[rev-vdW-DF2] Si(100)-(2×1), with one H on each dimer atom, band of the antisymmetric Si-O stretch of O bonded to C and Si (mixed with the skeletal bend at Si bonded to C, two O and Si; one mode per cell) at the reacting site after the step Si-H* + Si(nPr)(OMe)3 → Si-Si(nPr)(OMe)2* + MeOH, 1.2 nm² cell (remark: the product may have lower forms): ν̃_harm = 783 cm-1
[r2SCAN+rVV10] β-phase Si3N4 (0001) surface with areal densities of 6.0 NH2/nm² and 6.0 NH/nm², band of the twist of NH2 bonded to two Si (mixed with the Mo-N stretch of N bonded to Mo and Si; one mode per cell) at the reacting site before the step N-MoF5* + N2H4 → N-MoF4(NHNH2)* + HF (earlier: MoF6 binds at N-H and loses F as HF; one surface proton had also moved), 1.5 nm² cell (remark: such values missed their lab check in r2SCAN+rVV10): ν̃_harm = 1151 cm-1
[r2SCAN+rVV10] low-cristobalite SiO2(101) (single-silanol coverage: 4.9 nm⁻²), band of the umbrella of CH3 bonded to Si (mixed with the rock of CH3 bonded to N; 2 modes per cell) at the reacting site after the step O-H* + SiMe2(NMe2)2 → O-SiMe2(NMe2)* + HNMe2, 1.6 nm² cell (remark: such values missed their lab check in r2SCAN+rVV10; the product may have lower forms): intensity-weighted average harmonic wavenumber = 1274 cm-1, ω_harm (D in place of H) = 1016 cm-1
[ωB97X-D3(BJ)] gaseous PtI3⁻, singlet, anion of: platinum triiodide: ω_1 (harmonic, 6 modes in ascending order) = 46 cm-1, ω_2 (harmonic, 6 modes in ascending order) = 64 cm-1, ω_3 (harmonic, 6 modes in ascending order) = 65 cm-1, ω_4 (harmonic, 6 modes in ascending order) = 169 cm-1, ω_5 (harmonic, 6 modes in ascending order) = 220 cm-1, ω_6 (harmonic, 6 modes in ascending order) = 234 cm-1
[HSE06 at r2SCAN's lattice] β-gallium(III) oxide, H_i-Ca_Ga complex, charge 0, at a 6-fold site of Ga, C1 symmetry, local vibrational mode: the highest of 3, mainly a stretch of O-H (remark: rough, as the stretch pulls hard on its neighbours): harmonic mode frequency ω (80-site supercell, Brillouin zone sampled at one point) = 3063 cm-1
[r²SCAN] 4H-silicon carbide, F_C-B_C complex, 4H polytype, charge +2, Cs symmetry, local vibrational mode: the highest of 2, mainly a stretch of Si-B (remark: may lie within the host's longitudinal optical band): ν_harm = 992 cm-1, ω_harm (defect B: ¹¹B → ¹⁰B) = 1025 cm-1, ω_harm (²⁸Si → ³⁰Si at one Si 1.84 Å from defect B) = 988 cm-1
[HSE06 at r2SCAN's lattice] monoclinic HfO2 in P21/c, Ca on Hf's site next to N on O's site, charge +2, at a 3-fold site of O, C1 symmetry, local vibrational mode: the 2nd highest of 2, an asymmetric O-N-O stretch (remark: its lab check passed, but had no case like this): ν_harm = 1008 cm-1
[rev-vdW-DF2] hydroxylated hexagonal La2O3(0001), with 10.0 OH per nm², band of the O-H stretch of weakly hydrogen-bonded OH bonded to three La (one mode per cell), 1.2 nm² cell (remark: such values missed their lab check in r2SCAN+rVV10; one of several forms of this termination): ν̃_harm = 3582 cm-1
[r2SCAN+rVV10] Si0.5Ge0.5(100)-(2×1):H (one H bonded to each dimer atom), band of the bend of SiH bonded to two Ge and Si (2 modes per cell) at the reacting site before the step Si-H* + MoO2Cl2 → Si-MoO2Cl* + HCl, 1.2 nm² cell (remark: one random arrangement of the alloy): intensity-weighted average harmonic wavenumber = 613 cm-1, ω_harm (D in place of H) = 454 cm-1
[HSE06 at r2SCAN's lattice] HfZrO4 in Pc, interstitial H next to interstitial O, polar orthorhombic phase, Hf and Zr in alternate (001) planes, charge -3, C1 symmetry, local vibrational mode: the 3rd highest of 4: harmonic mode frequency ω (96-site supercell, Brillouin zone sampled at one point) = 1011 cm-1
[r²SCAN] α-Al2O3 in R-3c, Y on Al's site next to interstitial H, charge -1, C3 symmetry, local vibrational mode: the 2nd highest of 2, a bend or wag of H across its bonds to Al and Y, 2-fold degenerate: ν_harm = 1215 cm-1, harmonic frequency with the defect's H replaced by D = 908 cm-1
[rev-vdW-DF2] Ge(100)-(2×1) with the dangling bond of each dimer atom saturated by H, band of the C-H stretch of CH3 bonded to N (the lower in wavenumber of 2 such; 2 modes per cell) at the reacting site after the step Ge-H* + SiMe3(NMe2) → Ge-NMe2* + SiHMe3, 1.3 nm² cell (remark: the product may have lower forms): intensity-weighted average harmonic wavenumber = 2830 cm-1
[r²SCAN] wurtzite gallium(III) nitride, H_i-Fe_Ga complex, charge +1, C3v symmetry, local vibrational mode: the 2nd highest of 3, a bend or wag of H across its bond to N, 2-fold degenerate: ν_harm = 809 cm-1, harmonic vibrational frequency ω calculated with the smaller number of displacements used for comparing DFT functionals = 813 cm-1